MgAs₂O₆ (#162)
functional: PBEsol
volume: 10.1 Å3/atom

Hf₃PdCoCuAl₃ (#174)
functional: PET-OMat-S (machine-learned potential)
second-order elastic constant C44: 98.86 GPa
Hill-averaged Poisson ratio: 0.284
longitudinal wave velocity of the polycrystalline aggregate: 4.842 km s⁻¹
aggregate shear-wave velocity V_S: 2.660 km s⁻¹
elastic Debye temperature θ_D: 347.4 K

Co₄Ni₃Cu (#10), ε_[010] = +2%, uniaxial
functional: r2SCAN
DOS within ~0.2 eV of E_F: 0.812 states/eV per atom
spin polarisation in the vicinity of the Fermi level: -66.68 %
maximum spin magnetic moment on a single atom: 1.946 μB

scandium(III) selenide (#62)
functional: PBE0-1/3
calculated lowest direct band-gap energy E_dir: 2.124 eV
median energy of optical transitions: 5.729 eV
measured: Sc2Se3 (Fddd): band gap = 2.13 eV